According to vdW-DF-cx, Li2Zn2AsP [Cm] (remark: doubtful: it includes the strain energy of another functional's geometry) has a mixing enthalpy with respect to P63mc LiZnAs and P63mc LiZnP of 3.836 meV atom⁻¹.